First-principles data

ZrNiSi2 (P4mm) by DFT-PBEsol => density of states within about 0.4 eV of the Fermi energy 0.354 states/eV per atom
MgSc7 (P-6m2), under biaxial strain of +2.4% in the (0001) plane by DFT-PBEsol => calculated band gap 0.00 eV
PdPtSbBi (P3m1) by DFT-PBE => volume 22.4 Å3/atom
Hf2SiN4 (I-42d), constrained to the Ge2SiN4 lattice by DFT-PBEsol => directionally averaged hole effective mass (harmonic mean) 1.333 m0